First-principles data

When the (010) surface of Mg3In2Ga (space group Cmmm) (6.8 Å film) is calculated with r2SCAN, the specific surface energy is 0.70 J m-2.